Computed values

Task: estimate the HSE result for the point defect W_{Sn} in rutile O2Sn (charge +1, spin 1/2, about D2h symmetry, nucleus: O with 3 Sn at 2.05 to 2.06 Å, 4.98 Å from the atom with the most spin, mean of 4 alike) (remark: sensitive to the k-mesh).
Answer: nuclear quadrupole coupling constant of ¹⁷O 6.66 MHz, asymmetry parameter η 0.08, N↑ − N↓ in the atom's Voronoi cell 0.003 electrons and PAW-sphere p spin population of the atom 0.002 electrons

Q: What does GGA-PBEsol give for the band of the rock of CH3 bonded to C (the 2nd highest in wavenumber of 3 such; one mode per cell) at the reacting site after the step O-AlMe(OiPr)* + H2O → O-Al(OH)(OiPr)* + CH4 (earlier: AlMe2(OiPr) monomer binds at O-H and loses Me as CH4) on amorphous InGaZnO4 with 6.9 OH per nm² (1.2 nm² cell) (remark: such values missed their lab check in r2SCAN+rVV10; one small patch, and a learned potential made the glass; the product may have lower forms)?
A: The harmonic vibrational frequency is 1093 cm⁻¹.

Task: estimate the DD-PBE0 on HSE06 geometries result for Lu on Hf's site next to Nb on Hf's site in monoclinic HfO2 (P21/c) (charge +1, spin 1/2, about C1 symmetry).
Answer: total spin population on the Hf atoms -0.03 electrons, total spin population on the Lu atoms 0.00 electrons, total spin population on the Nb atoms 0.00 electrons and total spin population on the O atoms 1.04 electrons

Task: estimate the optB88-vdW//rev-vdW-DF2 result for CH3CH(CH3)N on the (101) face of Al/Cu-terminated θ-CuAl2 (remark: the same calculation in rev-vdW-DF2 missed its lab check).
Answer: formation energy w.r.t. CH4(g) + NH3(g) + H2(g) 0.97 eV

Task: estimate the HSE result for the point defect Al_{Ge} in hexagonal GeO2 (total magnetic moment 2 μB for q = +1 and 1 μB for q = 0, metastable configuration at q = +1) (remark: such values missed their lab check).
Answer: accepting-mode phonon energy ħΩ for charge state +1, along the +1/0 configuration coordinate 28 meV, relaxation energy in charge state 0, from the equilibrium geometry of charge state +1 1.14 eV, S_HR in charge state 0, from the geometry of charge state +1 29, accepting-mode phonon energy ħΩ for charge state 0, along the +1/0 configuration coordinate 32 meV and PL FWHM (0 K, electron capture, initial charge +1) 0.45 eV

Task: estimate the r2SCAN+rVV10 result for an O atom (bonded to C and Hf, and to Al of the surface) of intact adsorbed Hf(OiPr)4 on amorphous Al2O3 with 7.2 OH per nm² (coverage 0.45 per nm²) (remark: one small patch, and a learned potential made the glass; the surface is metastable, as it has a lower form).
Answer: internuclear distance of the oxygen-carbon bond 1.43 Å, internuclear distance of the oxygen-hafnium bond 2.25 Å, bond length between adsorbate O and surface Al 1.84 Å and height along the surface normal, measured from the adsorbate-free slab's topmost heavy atom 0.0 Å

Task: estimate the HSE result for the point defect Ag_{Zr} in m-O2Zr (charge 0, spin 1/2, about C1 symmetry, nucleus: Zr with 7 O at 2.06 to 2.25 Å, 4.76 Å from the atom with the most spin) (remark: a lower, rearranged state exists; the isotropic part lacks core polarization).
Answer: Zr-91 spin-dipolar hyperfine constant A_dip (A∥ = A_iso + 2A_dip) -0.60 MHz

Task: estimate the HSE06 on r2SCAN geometries result for an H atom (of a hydroxyl; nearest O at 0.989 and 1.76 Å; its O has Ga at 1.96 Å (which has 5 O), In at 2.13 Å (6 O)) at interstitial H (charge +1; as a hydroxyl; nearest metals Ga at 2.5 Å, Ga at 2.6 Å, In at 2.7 Å, Ga at 3.2 Å and Ga at 3.4 Å) in a-InGaO (In:Ga = 1:5) (remark: such values missed their lab check, which had only other elements; a learned potential made the glass; includes a lasting rearrangement of the glass).
Answer: ²H C_Q 0.220 MHz and electric field gradient asymmetry parameter 0.12

Task: estimate the r2SCAN+rVV10 result for rock salt GaN with Li on 16.7% of the cation sites and Nb on 16.7% of the cation sites (stress-free, one quasi-random Ga32Li8Nb8N48 cell).
Answer: Bader charge of Ga (average) 1.73 e, Bader charge of Nb (average) 2.45 e, Bader charge of Li (average) 0.89 e and Bader charge of N (average) -1.71 e

Task: estimate the r2SCAN+rVV10 result for the band of the bend of CH bonded to two C and Ru (mixed with the C-C stretch of CH bonded to two C and Ru; the 3rd highest in wavenumber of 6 such; 3 modes per cell) at the reacting site after the step RuCp2 → C10H9Ru* + H* (RuCp2 dissociates at a C-H bond of a ring) on clean Ru(0001) (1.0 nm² supercell) (remark: such values missed their lab check in r2SCAN+rVV10; the product may have lower forms).
Answer: intensity-weighted mean harmonic frequency 1064 cm⁻¹

Task: estimate the r2SCAN+rVV10 result for monoclinic ZrO2 (P21/c) with uncompensated O vacancies on 3.12% of O sites (coherent with the polar phase's (001) plane at -2% biaxial strain, in its own energetically preferred orientation, Zr32O62 simulation cell) (remark: not checked against measurements).
Answer: ΔE relative to the polar Pca2_1 film -20.6 meV per formula unit

Q: What does r2SCAN+rVV10 give for the band of the Ge-S stretch of SH bonded to Ge (2 modes per cell) at the reacting site before the step S-H* + SiMe3(NMe2) → S-SiMe3* + HNMe2 on Ge(100)-(2×1), with one SH and one H on each dimer, and every SH on the same side of the row (1.3 nm² cell)?
A: The d_avg of the bonds involved in the stretching mode is 2.256 Å and the Cartesian harmonic force constant k coupling the two atoms along their bond is 9.8 eV/Å².

Q: What does r²SCAN give for an O atom (bonded to 1 Ga and 3 Zn; 3.72 Å from the defect) at an O vacancy holding one H (charge -1; as H on metal; the missing O was bonded to 1 Ga and 3 Zn; nearest metals Zn at 1.7 Å, Ga at 1.9 Å, Zn at 1.9 Å, Zn at 2.0 Å and Zn at 3.5 Å) in a-GaZnO (Ga:Zn = 1:2) (remark: such values missed their lab check; a learned potential made the glass; it may ionize in a larger cell; metals trap two of the electrons, and in HSE06 such forms are almost never as stable as charge +1)?
A: The C_Q(¹⁷O) is -2.86 MHz and the electric field gradient asymmetry parameter is 0.76.

Task: estimate the optB88-vdW//rev-vdW-DF2 result for MoOF4* → MoOF3* + F* on Mo(110) with 10.7 × 10¹⁴ F atoms/cm² present beforehand (1.12 nm² surface supercell) (remark: the same calculation in rev-vdW-DF2 missed its lab check on clean surfaces' barriers; the layer has a lower arrangement that the search missed; the layer rearranges into a higher form than its reference, and a lower one may exist).
Answer: transition-state level on the energy profile, with the gas-phase reactant as zero -2.24 eV and transition-state energy relative to that on the clean surface, both referenced to the gas phase 1.30 eV

Task: estimate the binary-encounter-Bethe (BEB) theory on G0W0 levels//ωB97X-D3(BJ) result for gaseous tfac (name: the neutral radical of the trifluoroacetylacetonato ligand) (remark: not checked against measurements).
Answer: electron-impact total ionization cross section (TICS) at 100 eV 15.8 Å², electron-impact total ionization cross section (TICS) at 200 eV 13.8 Å², electron-impact total ionization cross section (TICS) at 500 eV 8.77 Å² and electron-impact total ionization cross section (TICS) at 1000 eV 5.49 Å²

Task: estimate the r2SCAN-D4//ωB97X-D3(BJ) result for the gas-phase dissociation SeCl(OSiMe3) → SeCl + OSiMe3 (remark: not checked against measurements).
Answer: dissociation energy at 0 K 2.70 eV